Calculated properties

Formula  Space group  Functional  Result
monoclinic silver palladium fluoride (AgPd₂F₅)  C2/m  r2SCAN  electron mass (at 28° from [101]) 5.6 m_e; electron mass (along b) 8.6 m_e
monoclinic F₄HNP₂  P2₁/c  r2SCAN+rVV10  electron mass (at 7° from c) 1.5 m_e; electron mass (along b) 2.6 m_e; electron mass (at 7° from the normal to the bc plane) 3.7 m_e
LaIrO3  Pnma  r2SCAN  electron mass (along a) 1.9 m_e; electron mass (along c) 2.0 m_e; electron mass (along b) 36 m_e
orthorhombic barium calcium zinc antimonide (BaCaZnSb₂)  Cmc2₁  r2SCAN+rVV10  electron mass (along a) 0.13 m_e; electron mass (along c) 0.61 m_e; electron mass (along b) 0.89 m_e
trigonal CrO₈RbS₂  P-3  r2SCAN+U  electron mass (in the ab plane) 41 m_e
monoclinic C₄H₁₆Mn₂N₂O₁₄P₂  P2₁/c  r2SCAN+U+rVV10  electron mass (along a) 4.1 m_e; electron mass (along b) 24 m_e
monoclinic magnesium cobalt niobium oxide (Mg₂CoNb₂O₈)  C2/c  r2SCAN+U  electron mass (at 32° from the normal to the ab plane) 2.4 m_e; electron mass (at 17° from [10−1]) 3.5 m_e; electron mass (along b) 11 m_e
ZnIn2CrO6  P1  r2SCAN+U  electron mass (at 8° from b) 3.1 m_e; electron mass (at 4° from [111]) 13 m_e; electron mass (at 11° from [10−1]) 23 m_e